Simulation summary

[DFT (r2SCAN)] amorphous InGaZnO4 of low density (5.24 g/cm³), In atom (bonded to 5 O; to 6 O without the defect; 2.87 Å from the defect) at an O vacancy holding one H (charge -1; as H on metal; the missing O was bonded to 2 In and 1 Ga; nearest metals In at 1.6 Å, In at 2.0 Å, In at 2.9 Å, In at 3.5 Å and Ga at 3.5 Å) (remark: such values missed their lab check, which had only other elements; a learned potential made the glass; metals trap two of the electrons, and in HSE06 such forms are almost never as stable as charge +1): ¹¹⁵In quadrupolar coupling constant C_Q = 405 MHz, asymmetry parameter η of the electric field gradient tensor = 0.61